Calculated properties

1. tantalum tungsten sulfide (TaW3S8) (Pmm2, No. 25), neutral V_W center (site 3 of 3), 24-atom cell: r2SCAN+D3(BJ) mean radial displacement of the defect's first coordination shell (positive outward) 0.038 Å, maximum atomic displacement in the host lattice 0.103 Å
2. fluorite-type lanthanum dihydride, neutral V_La center, 48-atom cell: r2SCAN mean radial displacement of the defect's first coordination shell (positive outward) 0.306 Å, maximum atomic displacement in the host lattice 0.306 Å
3. indium aluminum gallium nitride (InAlGaN3) (Pmm2, No. 25), neutral V_In center (site 2 of 2), 24-atom cell: PBE mean radial displacement of the defect's first coordination shell (positive outward) 0.225 Å, maximum atomic displacement in the host lattice 0.260 Å
4. SrCa3Hg2Sn2 intermetallic (P-4m2, No. 115), neutral Sr_Ca center (site 2 of 3), 32-atom cell: PBE mean radial displacement of the defect's first coordination shell (positive outward) 0.036 Å, maximum atomic displacement in the host lattice 0.055 Å
5. indium gallium phosphide (In3GaP4) (Cm, No. 8), neutral Ga_P center (site 3 of 4), 32-atom cell: PBE mean radial displacement of the defect's first coordination shell (positive outward) 0.071 Å, maximum atomic displacement in the host lattice 0.132 Å
6. HgZnS2 (P3m1), neutral Zn-on-Hg antisite, 36-atom cell: r2SCAN mean radial displacement of the defect's first coordination shell (positive outward) -0.184 Å, maximum atomic displacement in the host lattice 0.234 Å
7. SnHf2GeO8 (Immm, No. 71), neutral V_O center (next to 2 Hf and 1 Sn), 36-atom cell: r2SCAN mean radial displacement of the defect's first coordination shell (positive outward) -0.073 Å, maximum atomic displacement in the host lattice 0.537 Å
8. Mg4SnPbO8 (F-43m), neutral Mg vacancy, 28-atom cell: PBE mean radial displacement of the defect's first coordination shell (positive outward) 0.190 Å, maximum atomic displacement in the host lattice 0.239 Å